Compound, Case, Functional, Remark, Attractive interaction energy with a neighbouring Nb vacancy (negative if repulsive) [eV], "Vacancy-mechanism activation energy referenced to Nb self-diffusion, ΔEm − Eb with Eb positive for attraction [eV]"
Au at an Nb site in a-NbN, site-averaged, r2SCAN, not checked against measurements; a learned potential made the glass; some hops differ from the host atom's; only 1 site gave a value; sites were chosen for an easy hop of the host's atom, -0.02, -2.18